[r²SCAN+rVV10] amorphous ZrSiO4, reaction Zr-O + NH3 → Zr-NH2 + H-O of one molecule with one Zr-O bond, at one 1.93 Å bond picked for a low transition state and for a low product, with the attacked Zr bonded to 7 O, and the leaving O to 2 Zr at an angle of 116° to the bond, in the product (remark: a learned potential made the glass; other bonds change too; the attacked bond doesn't fully break): partial charge of the attacked zirconium from Bader analysis = 2.64 e, net Bader charge on the departing O = -1.31 e, Bader charge on the N atom of the molecule = -1.38 e, partial charge (Bader) on the transferred H = 0.68 e